Compound, Space group, Case, Functional, Remark, Result
orthorhombic Pd5Rh (100), #65, film thickness 7.7 Å, r2SCAN, doubtful, D(E) averaged from about 0.2 eV below to about 0.2 eV above E_F 1.992 states/eV per atom
PdRhLaSbAs, -, "slab model of the (100) surface, ≈9-Å-thick layer, indices in the ordered crystal's lattice basis", HSE03, -, D(E) averaged from about 0.2 eV below to about 0.2 eV above E_F 0.468 states/eV per atom
monoclinic Cu3NiLa3 (100), #12, film thickness 10.0 Å, vdW-DF, -, D(E) averaged from about 0.2 eV below to about 0.2 eV above E_F 0.957 states/eV per atom
tetragonal SnInCu, #131, -, HSE12, -, D(E) averaged from about 0.2 eV below to about 0.2 eV above E_F 0.287 states/eV per atom
Hf2Co2Zn, Immm, "(010) surface, 10.3 Å film", PBEsol, -, D(E) averaged from about 0.2 eV below to about 0.2 eV above E_F 0.822 states/eV per atom
monoclinic InPdBa (010), #12, film thickness 7.1 Å, LDA, -, D(E) averaged from about 0.2 eV below to about 0.2 eV above E_F 0.557 states/eV per atom
Hf2IrSi2, -, "(100) film, about 8 Å thick (on the ordered crystal's own axes), with Co for the outermost Ir", HSE06, -, D(E) averaged from about 0.2 eV below to about 0.2 eV above E_F 0.403 states/eV per atom; near-E_F spin polarization 7.56 %; largest local magnetic moment (spin contribution) 1.832 μB
monoclinic Ni5V (110), #12, film thickness 6.3 Å, HSE06, -, D(E) averaged from about 0.2 eV below to about 0.2 eV above E_F 0.438 states/eV per atom
Nb11Ta, -, "slab model of the (001) surface, with a thickness of about 15 Å", HSEsol, -, D(E) averaged from about 0.2 eV below to about 0.2 eV above E_F 0.754 states/eV per atom
Al5Ni2, -, "slab model of the (001) surface, with a thickness of about 10 Å", HISS, -, D(E) averaged from about 0.2 eV below to about 0.2 eV above E_F 0.275 states/eV per atom
Ir2Sc3Mg, -, "slab model of the (110) surface, slab thickness of about 9 Å, indexed in the ordered cell, Ir atoms nearest the surface replaced with Pt", vdW-DF3-opt2, doubtful, D(E) averaged from about 0.2 eV below to about 0.2 eV above E_F 0.710 states/eV per atom
monoclinic Nb2Te3 (010), #12, film thickness 7.3 Å, HSE06, -, D(E) averaged from about 0.2 eV below to about 0.2 eV above E_F 0.292 states/eV per atom